DFT results

r2SCAN-D4/SMD//B3LYP-D4 with no outer waters run on aqueous conversion of [Ce(C2H6O7P2)(H2O)6]⁺ (capped square antiprismatic, doublet, ligand bound by 1 alcohol OH and 2 phosphoryl O, protonated at coordinated alcohol O and phosphoryl O ×2) to [Ce(C2H6O7P2)(H2O)5]⁺ (capped trigonal prismatic, doublet, ligand bound by 2 phosphoryl O, protonated at alcohol O and phosphoryl O ×2), balanced by liquid water; ligand, in any protonation state: 1-hydroxyethane-1,1-diphosphonate (remark: not checked against measurements; Ce's f orbital was held fixed, which can move it by several kJ/mol) finished: standard Gibbs energy change at 25 °C = 0.6 kJ/mol
RPBE//rev-vdW-DF2 run on the reaction Si2H6* → 2 SiH3* on Si-terminated NbSi2(10-12) precovered with 7.8 CH3O per nm², 1.53 nm² cell (remark: the surface itself rearranges; an adsorbed state may be short-lived; it may split as it lands; the barrier may be too low, as DFT didn't follow the whole path; the reactant is unbound in this method, so this means little) finished: activation barrier from the adsorbed reactant = 3.80 eV